DFT results

* Ca2MgIn6, (10-10)-oriented film, roughly 11 angstroms thick, using the ordered phase's crystallographic axes, outermost indium atoms replaced by gallium: DFT (LDA) density of states within about 0.2 eV of the Fermi level 0.406 states/eV per atom